crystal & space group & system & theory & remark & axial ⁹¹Zr hyperfine coupling b (A∥ = a + 2b) [MHz] \\
\hline
monoclinic ZrO2 & P21/c & Cl on O's site next to a vacancy of O, charge 0, spin 1/2, on the O site with 3 Zr at a mean 2.09 Å and the O site with 3 Zr at a mean 2.09 Å, about C1 symmetry, nucleus: Zr with 7 O at 2.06 to 2.25 Å, 3.36 Å from the atom with the most spin & DD-PBE0 on HSE06 geometries & hardly checked against measurements for such a metal; the orbital term is left out, and may be large; the isotropic part lacks core polarization & 0.70 \\